bare (111) surface of Cu2O, etch step Cl2(g) → 2 Cl (each on 1 Cu), with the surface's Cu-Cu formed, and Cu-Cu and Cu-Cu parted (Cl2 breaking its Cl-Cl bond), cell area 1.24 nm² by rev-vdW-DF2//r²SCAN+rVV10 (remark: not checked against measurements; the surface is metastable, as it has a lower form) -> energy of the product state with respect to the non-interacting reactants -3.81 eV